Computed values

PET-MAD-S 1.6 (machine-learned potential) predicts that ScPd6Ge2 (space group P-62m) has a C44 of 49.80 GPa, a Poisson's ratio (Hill) of 0.381, a longitudinal sound speed in the polycrystalline material of 4.329 km/s, a transverse acoustic velocity vT in polycrystalline form of 1.896 km/s and a Debye characteristic temperature from elastic data of 256.0 K.

SevenNet-l3i5+D3(BJ) (machine-learned potential) gives TiSn3S8 (space group P3m1) a C44 of 8.38 GPa and a Poisson's ratio (Hill) of 0.277.

PET-OMat-S (machine-learned potential) gives BaPtHgGa2 (space group I-4m2, no. 119) a C44 of 3.29 GPa, a Poisson's ratio (Hill) of 0.427, a longitudinal sound speed in the polycrystalline material of 2.512 km/s, a transverse acoustic velocity vT in polycrystalline form of 0.894 km/s and a Debye characteristic temperature from elastic data of 104.9 K.

PET-OMat-S (machine-learned potential) gives Fe2In (space group P-3m1, no. 164) (on the lattice of Fe2Al) a C44 of 86.60 GPa, a Poisson's ratio (Hill) of 0.383, a longitudinal sound speed in the polycrystalline material of 6.364 km/s, a transverse acoustic velocity vT in polycrystalline form of 2.771 km/s and a Debye characteristic temperature from elastic data of 403.8 K.

PET-OMat-S (machine-learned potential) gives Y2PdAu3Ga4 (space group P-4m2, no. 115) a C44 of 33.71 GPa, a Poisson's ratio (Hill) of 0.386, a longitudinal sound speed in the polycrystalline material of 3.594 km/s, a transverse acoustic velocity vT in polycrystalline form of 1.550 km/s and a Debye characteristic temperature from elastic data of 193.0 K.

PET-OMat-S (machine-learned potential) predicts that In5PSb4 (space group R3m, no. 160) has a C44 of 15.69 GPa, a Poisson's ratio (Hill) of 0.299, a HV (empirical estimate) of 2.789 GPa, a longitudinal sound speed in the polycrystalline material of 3.500 km/s, a transverse acoustic velocity vT in polycrystalline form of 1.874 km/s and a Debye characteristic temperature from elastic data of 191.4 K.

EAM (force field) predicts that Co2PtPd (space group P4/nmm, no. 129) has a C44 of 93.55 GPa, a Poisson's ratio (Hill) of 0.363, a longitudinal sound speed in the polycrystalline material of 4.586 km/s, a transverse acoustic velocity vT in polycrystalline form of 2.126 km/s and a Debye characteristic temperature from elastic data of 303.9 K.

PET-OMat-S (machine-learned potential) gives NbCrMo6 (space group P4/mmm, no. 123) a C44 of 82.30 GPa, a Poisson's ratio (Hill) of 0.316, a longitudinal sound speed in the polycrystalline material of 6.160 km/s, a transverse acoustic velocity vT in polycrystalline form of 3.195 km/s and a Debye characteristic temperature from elastic data of 426.2 K.